[LAK] Al3InP4 in R3m, no. 160, neutral vacancy on the P sublattice (site 1 of 4), supercell size: 32 atoms, reference: pure elements (remark: doubtful: it includes the strain energy of another functional's geometry): E_f = 2.7 eV
[r2SCAN] Ag4Sn2Se5 in C2/m, Sb substituting for Sn, 1 in 6: DOS within ~0.4 eV of EF = 0.416 states/eV per atom
[r²SCAN+D4] La2Te5 in P21/m, no. 11, substitutional P on the Te site (site 5 of 5), 1/20 substitution (remark: doubtful: it includes the strain energy of another functional's geometry): substitutional energy = 1.1 eV
[HSE06] Al3GaInP5 in P1, no. 1, neutral vacancy on the Ga sublattice, supercell size: 40 atoms, reference: pure elements (remark: doubtful: it includes the strain energy of another functional's geometry): E_f = 5.8 eV
[PBEsol] Ag2AuS4V(100) surface in I-42m, no. 121, 11.1 Å slab: ionisation energy = 5.9 eV
[SG4] Cu3In in P63/mmc, no. 194, substitutional Mg on the In site, 1/6 substitution: substitutional energy = 0.0 eV
[PBEsol] Tl2PbZrS4 in C2/c, neutral Tl-on-Zr antisite, 32-atom cell: calculated widest band gap in the vicinity of the Fermi level = 0.292 eV, calculated HOMO-LUMO energy gap ΔEHL = 0.000 eV
[r2SCAN] Ba2CoLa2O12Te2 in R-3, no. 148: calculated widest band gap in the vicinity of the Fermi level = 1.640 eV, calculated HOMO-LUMO energy gap ΔEHL = 1.640 eV
[optPBE-vdW] CsCl-type AlPd, substitutional Si on the Pd site, 1/16 substitution: DOS within ~0.4 eV of EF = 0.308 states/eV per atom
[PBEsol] BaCoGe(100) surface in P4/nmm, no. 129, 14.0 Å slab: total magnetic moment per atom = 0.0 μB per atom
[r2SCAN] As6Ga2In6NP in P1, no. 1 (remark: doubtful: the gap is so narrow that the bands may be crossed or inverted): calculated band gap Eg = 0.0 eV
[r2SCAN] Nb4SiZn in P4/mcc, no. 124, substitutional Ge on the Si site, 1/4 substitution: DOS within ~0.4 eV of EF = 0.663 states/eV per atom